We ran vdW-DF3-opt1 on monoclinic SrInClBr2 (P21/m) and found that its energy of formation is -1.89 eV/atom.